SrSnTeO6 in P312, (11-22) surface, ending in O over O, from the bulk band edges; HSE06; ionization potential (IP): 8.5 eV
(1 1 0)-oriented NiPS surface in P213, outermost layer S, subsurface Ni2PS; r2SCAN; work function: 5.2 eV
zinc monoxide, fluorine-on-oxygen substitution next to a magnesium-on-zinc substitution; PBE0; binding energy of the complex (positive means attraction) for F(O)^{+} + Mg(Zn)^{0} -> (F(O)-Mg(Zn))^{+}: 0.06 eV
Li4WO5 in P-1; r2SCAN with HSE06 band edges (remark: only lower bounds); n-type Fermi-level limit below the conduction band edge: -0.08 eV
BaFe2IrO6(O2) in P-1, (0 0 1)-oriented surface, outermost layer half a layer of Ba, subsurface O; r2SCAN; sphere-integrated magnetic moment of the topmost iron atoms: 2.71 μ_B; sphere-integrated magnetic moment of the topmost iridium atoms: 0.69 μ_B
Ba2SrO3 in Immm, La on Sr's site, in the growth that favours it most; r2SCAN with HSE06 band edges (remark: further charges may be stable); midgap formation energy: -1.71 eV
(10-11)-oriented hexagonal delafossite YCuO2 surface, outermost layer half a layer of Y, subsurface O, from the bulk band edges; r2SCAN; CBM depth below vacuum: 0.4 eV
AgInTeSe in Cc, indium monovacancy, optimal growth conditions for forming the defect; r2SCAN+rVV10 with HSE06 band edges; defect formation energy ΔHD,q (q = +3, EF = EV): 2.44 eV; defect formation energy ΔHD,q (q = +2, EF = EV): 2.23 eV; defect formation energy ΔHD,q (q = +1, EF = EV): 2.04 eV; defect formation energy ΔHD,q (q = 0, EF = EV): 2.29 eV; defect formation energy ΔHD,q (q = -2, EF = EV): 3.05 eV; defect formation energy ΔHD,q (q = -3, EF = EV): 4.13 eV
spinel CdFe2O4 in Fd-3m, (311) surface, ending in half a plane of O over Fe, from the bulk band edges; HSE06; ionization potential (IP): 7.3 eV
C7H12Li2O11S in P-1, (1-10) surface, ending in O over H; r2SCAN+rVV10; surface formation energy: 0.3 J/m²
Cs3(B12H12)Cl in R-3m, (10-11) surface, ending in half a plane of Cs2Cl over H, from the bulk band edges; r2SCAN; ionization potential (IP): 5.8 eV
BaTiCuAs2 in I-4m2, In as a dilute alloying solute; r2SCAN (remark: it replaces Ti); enthalpy of solution at saturation: 0.53 eV; solute-induced volume change: 8.7 Å³ per solute atom
CuAlSSe in I-42d, randomly mixed alloy; HSE06; bandgap calculated with spin–orbit coupling (SOC): 2.66 eV; calculated band gap bowing parameter: 0.22 eV
δ-tantalum(III) nitride in Fm-3m, Co as a dilute alloying solute; r2SCAN (remark: it replaces Ta); enthalpy of solution at saturation: 0.19 eV; solute-induced volume change: -3.1 Å³ per solute atom; impurity magnetic moment: 1.9 μ_B
BiB2O4F in P32, self-localized electron; r2SCAN; EST: 1.07 eV; level position below the CBM: 2.43 eV; distortion energy E_dist: 1.36 eV; hopping activation energy Ea: 0.27 eV
PdSeO3 in P21/m, interstitial Li; r2SCAN+rVV10 with HSE06 band edges; (+/0) charge transition level above the VBM: 1.97 eV; (+/0) charge transition level below the CBM: 0.88 eV